DFT results

compound & space group & system & method & remark & result \\
\hline
gas-phase dissociation BMe(NH2)2 → B(NH2)2 + CH3 & - & - & PBE0-D3(BJ)//ωB97X-D3(BJ) & not checked against measurements & bond dissociation energy at 0 K 4.33 eV \\
w-ZnO with 4.17% Sc and 2.08% compensating vacancies on the cation sublattice & - & stress-free, one quasi-random Zn45Sc2O48 cell & r2SCAN+rVV10 & - & crystallographic density 5.600 g/cm^3; ω$_{eff}$,⊥ of the polar phonons (⊥ c) 404 cm^-1; effective polar phonon frequency (∥ c) 328 cm^-1 \\
bare platinum(111) & - & reaction Hf(NMe2)4 → Hf(NMe2)3* + NMe2* (Hf(NMe2)4 = tetrakis(dimethylamido)hafnium) at a full inhibitor layer of butanethiol (bound by BuSH → C4H9S* + ½ H2; 5.4 per nm²), less one molecule per cell,, 1.67 nm² cell, gas at 10 Pa & transition-state theory on optB88-vdW//r2SCAN+rVV10 & not checked against measurements; a surface atom is drawn up, over an unknown barrier; an unconfirmed saddle; the inhibitors move aside, over an unknown barrier; the product can fall back, so it assumes a further step that takes 1 s; with estimated vibrations & log10 of the site-normalised net rate (s⁻¹) at 150 °C, parallel reactions not considered -32.7; log10 of the site-normalised net rate (s⁻¹) at 250 °C, parallel reactions not considered -30.0; log10 of the site-normalised net rate (s⁻¹) at 350 °C, parallel reactions not considered -28.1 \\
beta-silicon nitride & - & Si$_\text{N}$-v$_\text{N}$ complex, charge -3, spin 1/2, on the N site with 3 Si at a mean 1.74 Å and the N site with 3 Si at a mean 1.74 Å, about C1 symmetry, nucleus: Si with 2 N at 1.79 to 1.83 Å and 2 Si at 2.18 to 2.34 Å, 2.34 Å from the atom with the most spin & DD-PBE0 on HSE06 geometries & the isotropic part lacks core polarization & ²⁹Si isotropic hyperfine coupling constant -86.9 MHz; anisotropic ²⁹Si hyperfine constant b (A∥ = a + 2b) -12.9 MHz \\
ordered Ga$_{0.125}$Al$_{0.875}$N & Cm & Fe$_\text{Al}$, an ordered alloy, on the 2a site with 4 N neighbours at a mean 1.90 Å & DD-RSH-CAM & - & distance between Fe and its nearest neighbor N in the +1 charge state 1.93 angstrom; Fe dopant offset from the lattice site at q = +1 0.05 angstrom; distance between Fe and its nearest neighbor N in the 0 charge state 1.96 angstrom; Fe dopant offset from the lattice site at q = 0 0.01 angstrom; distance between Fe and its nearest neighbor N in the -1 charge state 2.05 angstrom; Fe dopant offset from the lattice site at q = -1 0.01 angstrom \\
aqueous conversion of [Mg(C2H4O7P2)(H2O)4]²⁻ (octahedral, singlet, ligand bound by 2 phosphoryl O, protonated at alcohol O) to [Mg(C2H4O7P2)(H2O)3]²⁻ (square pyramidal, singlet, ligand bound by 2 phosphoryl O, protonated at alcohol O) & - & balanced by liquid water; ligand, in any protonation state: 1-hydroxyethane-1,1-diphosphonate & r2SCAN-D4/SMD//B3LYP-D4 with no outer waters & not checked against measurements & standard free energy change ΔG° at 25 °C 11.5 kJ/mol \\
gaseous PtH(OH)(PF3)3 & - & - & ωB97X-D3(BJ) & a species has a lower, rearranged form & electric dipole magnitude 1.95 D \\
vanadium diphosphide (VP$_2$) & C2/m & - & rev-vdW-DF2 & - & nearest-neighbour P-P distance 2.228 angstrom; shortest phosphorus-vanadium distance 2.419 angstrom; nearest-neighbour V-V distance 2.773 angstrom \\
c-silicon & - & Sb$_\text{Si}$-v$_\text{Si}$ complex, charge 0, spin 1/2, about Cs symmetry, nucleus: Sb with 3 Si at 2.57 to 2.59 Å, part of the defect, 3.58 Å from the atom with the most spin & HSE & the ground state is unsure; the isotropic part lacks core polarization & ¹²¹Sb isotropic hyperfine parameter a 396 MHz; b(¹²¹Sb) (hyperfine convention A∥ = a + 2b) -11.4 MHz \\
ordered PbZr$_{0.5}$Ti$_{0.5}$O$_3$ & R3m & W$_\text{Pb}$, on the 3a site with 9 O neighbours at a mean 2.77 Å & r2SCAN with HSE06 band edges & a further charge may be stable & max. stable charge state q 4 e \\
reaction SiI* → I* + Si* on Ni/Si-terminated NiSi(010) (axes b < a < c) & - & - & rev-vdW-DF2 & not checked against measurements & energy change of the surface reaction, each species adsorbed on its own -0.17 eV \\
gaseous Ru(CO)4(NCMe) & - & name: (acetonitrile)tetracarbonylruthenium & ωB97X-D3(BJ) & - & largest carbon–ruthenium–nitrogen bond angle 180 deg \\
EtSH adsorbed on bare anatase TiO2(101) & - & coverage 0.86 per nm², intact & r2SCAN+rVV10 & - & q$_{ads}$ (Bader, net) 0.11 e; vacuum level shift ΔE$_{vac}$ due to adsorption -0.59 eV \\
amorphous oxide of In and Zn in the atomic ratio 5:1 & - & O atom (bonded to 2 In and 1 Zn; 2.72 Å from the defect) at an O vacancy (charge +2; the missing O was bonded to 1 In and 2 Zn; nearest metals In at 2.4 Å, Zn at 2.4 Å, Zn at 2.7 Å, In at 3.6 Å and In at 3.7 Å) & r²SCAN & not checked against measurements; a learned potential made the glass; without the cell's charged background, about 0.2 eV higher per unit of positive charge; with the core hole its sign may differ & O 1s binding energy shift in the initial-state approximation, relative to the O mean in the pristine film -0.33 eV; initial-state O 1s core-level binding energy shift relative to the same atom in the defect-free structure 0.07 eV \\
Al$_2$BaSi$_2$ & I4/mmm & r2SCAN structure & r2SCAN+SOC + Boltzmann transport with a constant relaxation time & the same calculation in r2SCAN missed its lab check on Hall coefficients for a constant mean free path; a component's sign depends on the scattering that is assumed & weak-field ordinary Hall coefficient at 295 K with the magnetic field along the a axis 5.29 ×10⁻¹⁰ m³/C; ordinary Hall coefficient R$_0$ in the low-field limit (T = 295 K, H ∥ c, negative for electrons) -5.52 ×10⁻¹⁰ m³/C; ordinary Hall effect (OHE) coefficient averaged over orientations at 295 K (weak field, negative for electrons) 1.69 ×10⁻¹⁰ m³/C \\
unimolecular decomposition of TaF$_3$Cl$_2$(g) to TaF$_3$Cl(g) and Cl(g) & - & - & r2SCAN-D4//ωB97X-D3(BJ) & not checked against measurements & bond dissociation energy at 0 K 4.29 eV \\
wurtzite polymorph of AlN & - & (0001) film at +1% biaxial strain & GGA-PBEsol & not checked against measurements & basal-plane static dielectric constant at fixed strain 8.42; low-frequency dielectric constant for E ∥ c, clamped cell 10.02 \\
aqueous-phase reaction between HF and Ti(OH)$_3$(OTi(OH)$_3$) producing TiF(OH)$_3$ and Ti(OH)$_4$ & - & undissociated molecules at 1 mol/L in pure water, no explicit solvent & ωB97M-V/C-PCM//B3LYP-D4 & checked against only a few measurements & Δ$_r$G(25 °C) -35.1 kJ/mol \\
amorphous SiO$_2$ on the (001) surface of β-Ga$_2$O$_3$ & - & Ga atom (bonded to 5 O at 1.82 to 1.99 Å; 2.0 Å into the β-Ga2O3 from the interface) in a stack & HSE06 ΔSCF & atoms' shifts narrowly missed their lab check; one small model of the interface & Ga 2p XPS chemical shift from the mean line in the interior of the β-Ga$_2$O$_3$ layer 0.76 eV \\
WF$_6$ on the unhydroxylated clean wz-ZnO(10-10) surface & - & coverage 0.75 per nm², intact & r2SCAN+rVV10 & a bond of the surface opens & shortest bond from adsorbate F to surface Zn 2.08 angstrom; shortest bond from adsorbate W to surface O 1.83 angstrom; largest-magnitude change in W-F bond length on adsorption (signed) 0.201 angstrom \\
cleavage of hydrogen from surface-bound CH$_2$CCH$_2$, with CH$_2$CCH and H both staying adsorbed, on NiSi$_2$(111) terminated by silicon & - & - & RPBE//rev-vdW-DF2 & not checked against measurements & energy change of the surface reaction, each species adsorbed on its own 0.78 eV \\
trinickel aluminide (Ni$_3$Al) & Pm-3m & diffusion of interstitial oxygen, at the highest saddle for diffusion in three dimensions, O next to 1 Al and 3 Ni & r²SCAN & run without spin, though r2SCAN would give the crystal moments; rough, from a coarse k-mesh & V$_{rel}$ 11.4 Å³ \\
H$_3$O⁺-promoted hydrolysis of the Si–N bond of the Si3N4 model cluster Si(NH$_2$)$_3$-N(SiH$_3$)$_2$ in water & - & 3 further explicit waters, etchant at 1 mol/L, associative path & ωB97M-V/SMD//B3LYP-D4 & this method missed its lab check & electronic energy of the entrance-channel complex relative to the separated-reactant asymptote -81.1 kJ/mol; electronic energy change from the separated reactants to the first transition state (forming the Si-O bond) -77.8 kJ/mol; first-intermediate (adduct) electronic energy relative to the free reactants -95.5 kJ/mol; ΔE(TS2, 3 H transfers) relative to separated reactants -72.9 kJ/mol; INT2 (adduct) electronic energy relative to infinitely separated reactants -161.3 kJ/mol; electronic energy of the third transition state relative to the separated reactants (Si-O forms and 2 H transfers) -90.9 kJ/mol \\
bare tungsten(110) & - & reaction Hf(NMe2)4 → C8H23HfN4* + H* (by C-H scission; Hf(NMe2)4 = tetrakis(dimethylamido)hafnium) at a full inhibitor layer of hexamethyldisilazane (bound by SiMe3(NHSiMe3) → Si2C6H18N* + ½ H2; 2.0 per nm²), less one molecule per cell,, 1.48 nm² cell, gas at 10 Pa & transition-state theory on optB88-vdW//r2SCAN+rVV10 & not checked against measurements; other bonds change too; with estimated vibrations & log10 of the reverse rate constant in s⁻¹ at 250 °C 1.9; log10 of the reaction probability at 250 °C -1.2 \\